Simulation summary

- NH2/NH-terminated β-Si3N4(0001) (6.0 NH2 nm⁻², 6.0 NH nm⁻²), band of the antisymmetric Mo-Cl stretch of Cl bonded to Mo (mixed with the skeletal bend at Mo bonded to four Cl and N; one mode per cell) at the reacting site before the step N-MoCl4* + NH3 → N-MoCl3(NH2)* + HCl (earlier: MoCl5 binds at N-H and loses Cl as HCl; one surface proton had also moved), supercell cross-section 1.5 nm²: PBEsol mean length of the bonds involved in the stretch 2.324 Å
- free-standing β-Ga2O3 (001) slab (C2/m phase) with 6 cation layers, indexed with a = 12.2 Å, b = 3.0 Å, c = 5.8 Å, clean slab biaxially strained by -2%: r2SCAN+rVV10 (remark: not checked against measurements) mean bond distance from surface O to its 2 nearest-neighbor cations 1.82 Å, mean net Bader charge of surface O coordinated to 2 metal atoms -1.19 e, mean bond distance from surface O to its 3 nearest-neighbor cations 1.92 Å, mean net Bader charge of surface O coordinated to 3 metal atoms -1.28 e
- wurtzite CoO(0001) with 5.7 bridging OH per nm² (a model of cobalt's native oxide) versus amorphous SiO2 with 4.1 OH per nm², initial uptake of tricarbonyl(trimethylenemethane)ruthenium after the inhibitor acetylacetone (enol) (100 Pa; a full layer wherever it stays), precursor at 10 Pa: transition-state theory on HSE06-D3(BJ)//r2SCAN+rVV10 (no better than guessing on published processes) (remark: r2SCAN+rVV10 missed its lab check on sticking probabilities; first steps on ideal surfaces, not a film's selectivity; one patch of a glass that a learned potential made; the reference surface relaxed to a lower form; the slab has a lower form; this approach missed its lab check on selectivity; uptake on oxidised Co is rough) orders of magnitude in uptake-rate ratio, oxidized Co over SiO2, at 150 °C -21.9
- second transition state in the aqueous cleavage of the Si-O bond of Si-OH at a corner of the cube Si8O12, whose other corners bear H (a cluster model of SiO2) by HF2⁻, 3 further explicit waters, etchant at 1 mol/L, associative path; at this point: Si-O breaks: ωB97M-V/SMD//B3LYP-D4 Wiberg bond order between the central Si and the leaving O 0.21, IAO charge on the central Si atom 1.97 e, IAO atomic charge on the departing O atom -0.77 e
- gas-phase reaction TeBr2 + H2O → TeBr(OH) + HBr: ωB97M(2)//PBE0-D3(BJ) (remark: not checked against measurements; the barrier from the reactants' complex may be much higher) enthalpy of activation at 298 K (one step, relative to separated reactants) 70.3 kJ/mol
- inward H diffusion at stepped Mo(321), H areal density 1.8 nm⁻², initial state: most stable subsurface site ≤ 2.15 Å deep, final state: most stable site 2.15–4.3 Å deep, no tunneling: r2SCAN+rVV10 + harmonic transition-state theory on rescaled rev-vdW-DF2 geometries and vibrations log₁₀(k/s⁻¹) at 200 °C 10.9, log₁₀(k/s⁻¹) at 300 °C 11.3, log₁₀(k/s⁻¹) at 400 °C 11.6
- single Co adatom on Ru(0001) with Ta in a quarter of its top layer: transition-state theory on RPBE with r2SCAN+rVV10's prefactor (remark: not checked against measurements; the added element's arrangement is assumed) hopping rate per path in the easiest direction at 25 °C 16000 s⁻¹, hopping rate per path in the easiest direction at 100 °C 730000 s⁻¹, hopping rate per path in the easiest direction at 250 °C 5.8e+07 s⁻¹, hopping rate per path in the easiest direction at 400 °C 6.6e+08 s⁻¹
- an O vacancy near the interface of amorphous Al2O3 on amorphous In3GaZn2O8, 2.6 Å into the amorphous In3GaZn2O8 from interface 1, total charge +2, reaction: among the atoms of H in the O vacancy + H on a nearby anion, a step that breaks In-H, Zn-H and O-H and forms In-H and O-H: r2SCAN + harmonic transition-state theory (remark: one path at one site in one model; a more direct path may be much lower; only H's modes are counted; no tunnelling; not checked against measurements) deuterium kinetic isotope effect (kH/kD) on the forward rate constant at 125 °C 2.0, deuterium kinetic isotope effect (kH/kD) on the forward rate constant at 400 °C 1.5, kinetic isotope effect on the reverse rate constant, kH/kD, at 125 °C 2.0, kinetic isotope effect on the reverse rate constant, kH/kD, at 400 °C 1.5